Calculated properties

r²SCAN run on Au2ZnIn2 (space group No. 59) finished: Au 5d electron count per atom (filled states) = 9.6, E_F-referenced center of mass of the occupied Au 5d partial DOS = -5.24 eV, Zn 3d electron count per atom (filled states) = 10, E_F-referenced center of mass of the occupied Zn 3d partial DOS = -7.72 eV, In 5s electron count per atom (filled states) = 1.3, E_F-referenced center of mass of the occupied In 5s partial DOS = -5.89 eV
r2SCAN+U run on CsIn2NpI6 (space group No. 146) finished: Cs 5p electron count per atom (filled states) = 6.0, cesium 5p band centre (filled states only, valence band top at zero) = -8.55 eV, In 5s electron count per atom (filled states) = 1.9, indium 5s band centre (filled states only, valence band top at zero) = -3.01 eV, In 5p electron count per atom (filled states) = 0.9, Np 6d electron count per atom (filled states) = 1.8
r²SCAN run on LaY2Al9 (space group No. 166) finished: Al 3p electron count per atom (filled states) = 2.1, E_F-referenced center of mass of the occupied Al 3p partial DOS = -3.58 eV
r2SCAN+rVV10 run on Ba3As (space group No. 166) finished: Ba 5p electron count per atom (filled states) = 6.0, E_F-referenced center of mass of the occupied Ba 5p partial DOS = -14.52 eV, As 4s electron count per atom (filled states) = 1.8, E_F-referenced center of mass of the occupied As 4s partial DOS = -9.70 eV, As 4p electron count per atom (filled states) = 5.0, E_F-referenced center of mass of the occupied As 4p partial DOS = -1.79 eV
r²SCAN run on ScNbAs2 (space group No. 160) finished: Sc 3d electron count per atom (filled states) = 1.9, E_F-referenced center of mass of the occupied Sc 3d partial DOS = -3.19 eV, Nb 4d electron count per atom (filled states) = 4.3, E_F-referenced center of mass of the occupied Nb 4d partial DOS = -2.91 eV, As 4s electron count per atom (filled states) = 1.5, E_F-referenced center of mass of the occupied As 4s partial DOS = -11.78 eV
r2SCAN+rVV10 run on Ba4AsPO (space group No. 63) finished: Ba 5p electron count per atom (filled states) = 5.9, barium 5p band centre (filled states only, valence band top at zero) = -13.12 eV, As 4s electron count per atom (filled states) = 1.8, arsenic 4s band centre (filled states only, valence band top at zero) = -8.80 eV, As 4p electron count per atom (filled states) = 4.9, arsenic 4p band centre (filled states only, valence band top at zero) = -0.84 eV
r2SCAN+rVV10 run on ordered RbTe0.5S0.5 (space group No. 62) finished: Rb 4p electron count per atom (filled states) = 6.0, rubidium 4p band centre (filled states only, valence band top at zero) = -11.10 eV, Te 5s electron count per atom (filled states) = 1.9, tellurium 5s band centre (filled states only, valence band top at zero) = -9.86 eV, Te 5p electron count per atom (filled states) = 4.6, tellurium 5p band centre (filled states only, valence band top at zero) = -1.47 eV
r2SCAN+rVV10 run on C11H8O4 (space group No. 2) finished: C 2p electron count per atom (filled states) = 2.6, carbon 2p band centre (filled states only, valence band top at zero) = -5.03 eV, H 1s electron count per atom (filled states) = 0.7, hydrogen 1s band centre (filled states only, valence band top at zero) = -5.43 eV, O 2p electron count per atom (filled states) = 4.4, oxygen 2p band centre (filled states only, valence band top at zero) = -3.86 eV
r²SCAN run on LaYCu2O2Se2 (space group No. 99) finished: Cu 3d electron count per atom (filled states) = 9.8, copper 3d band centre (filled states only, valence band top at zero) = -2.11 eV, O 2p electron count per atom (filled states) = 4.8, oxygen 2p band centre (filled states only, valence band top at zero) = -3.90 eV, Se 4p electron count per atom (filled states) = 4.9, selenium 4p band centre (filled states only, valence band top at zero) = -3.66 eV
r²SCAN run on KCu2NbS4 (space group Ama2) finished: K 3p electron count per atom (filled states) = 6.0, potassium 3p band centre (filled states only, valence band top at zero) = -13.99 eV, Cu 3d electron count per atom (filled states) = 9.6, copper 3d band centre (filled states only, valence band top at zero) = -2.17 eV, Nb 4d electron count per atom (filled states) = 4.1, S 3p electron count per atom (filled states) = 4.7
r²SCAN run on Ti2S (space group Pnma) finished: Ti 3d electron count per atom (filled states) = 3.1, E_F-referenced center of mass of the occupied Ti 3d partial DOS = -1.85 eV, S 3p electron count per atom (filled states) = 4.5, E_F-referenced center of mass of the occupied S 3p partial DOS = -6.15 eV
r²SCAN run on UOs4P12 (space group Im-3) finished: U 6d electron count per atom (filled states) = 2.5, U 5f electron count per atom (filled states) = 3.1, E_F-referenced center of mass of the occupied U 5f partial DOS = -0.94 eV, Os 5d electron count per atom (filled states) = 7.1, E_F-referenced center of mass of the occupied Os 5d partial DOS = -3.00 eV, P 3p electron count per atom (filled states) = 3.4
r²SCAN run on Mn2Ni3Rh3 (space group Pmmm) finished: Mn 3d electron count per atom (filled states) = 5.6, E_F-referenced center of mass of the occupied Mn 3d partial DOS = -2.68 eV, Ni 3d electron count per atom (filled states) = 8.8, E_F-referenced center of mass of the occupied Ni 3d partial DOS = -1.99 eV, Rh 4d electron count per atom (filled states) = 8.4, E_F-referenced center of mass of the occupied Rh 4d partial DOS = -2.78 eV
r²SCAN run on LaFeGe2 (space group No. 65) finished: La 5d electron count per atom (filled states) = 2.2, E_F-referenced center of mass of the occupied La 5d partial DOS = -2.73 eV, La 4f electron count per atom (filled states) = 0.2, E_F-referenced center of mass of the occupied La 4f partial DOS = -1.69 eV, Fe 3d electron count per atom (filled states) = 6.8, E_F-referenced center of mass of the occupied Fe 3d partial DOS = -2.71 eV
r²SCAN run on BaGa2Si2O8 (space group No. 14) finished: Si 3p electron count per atom (filled states) = 0.9, silicon 3p band centre (filled states only, valence band top at zero) = -3.52 eV, O 2p electron count per atom (filled states) = 5.1, oxygen 2p band centre (filled states only, valence band top at zero) = -2.07 eV
r²SCAN run on Y2MnFe2 (space group No. 59) finished: Y 4d electron count per atom (filled states) = 2.2, E_F-referenced center of mass of the occupied Y 4d partial DOS = -1.78 eV, Mn 3d electron count per atom (filled states) = 5.6, E_F-referenced center of mass of the occupied Mn 3d partial DOS = -2.84 eV, Fe 3d electron count per atom (filled states) = 6.8, E_F-referenced center of mass of the occupied Fe 3d partial DOS = -2.31 eV